First-principles data

V3ErBa2O11 in P21/c, No. 14 | r2SCAN+U | E_form: -3.05 eV per atom
H6O2TiF6 in P41212, No. 92 | r2SCAN+rVV10 | E_form: -2.15 eV per atom